Computed values

Crystal & Symmetry & Case & Theory & Remark & Average distance from the Sn site to its first coordination shell [angstrom] \\
\hline
ordered Sn0.75Ge0.25O2 & I-42m & keeping the Zr3GeO8 lattice & PBE & doubtful: the result may have an error that comes from the set-up or the analysis & 2.133 \\
ordered Sn1.5Ge0.5C & Cm & - & PBEsol & - & 2.233 \\
Sn2SeCTe5 & P3m1 & at 2 GPa & rev-vdW-DF2 & doubtful: the result may have an error that comes from the set-up or the analysis & 3.029 \\
Co-Ni-Sn compound CoNi3Sn4 & P2/m & - & PBEsol & - & 2.694 \\